Simulation summary

We ran HSE06 hybrid DFT on a F substitutional on O in baddeleyite-type hafnia (charge 0, spin 1/2, on the O site with 3 Hf at a mean 2.08 Å, about C1 symmetry, nucleus: Hf with 7 O at 2.04 to 2.25 Å, 3.53 Å from the atom with the most spin) (remark: hardly checked against measurements for such a metal; the orbital term is left out, and may be large; the isotropic part lacks core polarization) and found that its principal ¹⁷⁷Hf hyperfine value (smallest in size) is 10.7 MHz, its principal ¹⁷⁷Hf hyperfine value (middle in size) is 11.6 MHz and its principal ¹⁷⁷Hf hyperfine value (largest in size) is 11.9 MHz.